We ran DFT-HSE06 on triclinic TlCaSbBr₅Cl (P1) (remark: doubtful: it includes the strain energy of another functional's geometry) and found that its energy of mixing from CaTlSbCl6 and CaTlSbBr6 in the P312 structure is 0.549 meV/atom.